{"formula": "α-cristobalite SiO2(101) with 4.9 single silanols per nm²", "case": "C atom (in C10H10O3Y; bonded to H, 2 C and Y; C-C 1.41 to 1.42 Å, C-Y 2.61 Å; one of 7 alike) of the adsorbed product of the step O-Y(C5H5)2* + O3 → O-Y(C5H5)(C5H5O3)* (earlier: YCp3 binds at O-H and loses Cp as CpH), coverage 0.61 per nm²", "xc": "r2SCAN ΔSCF on r2SCAN+rVV10 geometries", "remark": "not checked against measurements; the product may have lower forms", "core-level C 1s binding-energy shift (relative to C bonded to H, 2 C and Y in gaseous YCp3) [eV]": -0.14, "initial-state part of the C 1s shift (relative to C bonded to H, 2 C and Y in gaseous YCp3) [eV]": 0.37, "final-state (screening) part of the C 1s shift (relative to C bonded to H, 2 C and Y in gaseous YCp3) [eV]": -0.51}
{"formula": "clean m-HfO2(-111)", "case": "C atom (in C9H17HfN2; bonded to H, 2 C and Hf; one of 5 alike) of the adsorbed product of the step HfCp(NMe2)3 → Hf(C5H5)(NMe2)2* + NMe2*, coverage 0.76 × 10¹⁴ cm⁻²", "xc": "r2SCAN ΔSCF on r2SCAN+rVV10 geometries", "remark": "not checked against measurements; the product may have lower forms", "C 1s XPS chemical shift vs. C bonded to H, 2 C and Hf in the free HfCp(NMe2)3 molecule [eV]": 0.04}